oxygen interstitial near the heterointerface of an amorphous Al2O3 film on amorphous InGaZn4O7, within amorphous Al2O3, 0.1 Å off interface 1, attached to 2 O in charge state q = +2, to 2 Al and 3 Zn in charge state q = -2; hybrid DFT (HSE06) (remark: one site in one model; a metastable level; the glass itself may hold the carrier; its depth differs with its charge; this method missed its lab check); thermodynamic charge-state transition energy (+2/+1) measured from the valence band top of amorphous InGaZn4O7: 0.72 eV; CTL (+2/+1) depth below the a-InGaZn4O7 CBM: 1.76 eV; thermodynamic charge-state transition energy (+2/+1) measured from the valence band top of amorphous Al2O3: 0.58 eV; CTL (+2/+1) depth below the a-Al2O3 CBM: 4.86 eV
interstitial Cu near the interface of amorphous HfO2 on amorphous InGaZn4O7, 1.7 Å into the amorphous InGaZn4O7 from interface 2, bonded to 4 O at charge +3, bonded to 3 O + 2 Zn at charge +1; DFT (r2SCAN) (remark: one site in one model; one charge is only metastable; the glass itself may hold the carrier; includes a wider rearrangement of the stack; the defect moves or rebonds away from this site; its depth differs with its charge); thermodynamic charge-state transition energy (+2/+1) measured from the valence band top of amorphous InGaZn4O7: 1.52 eV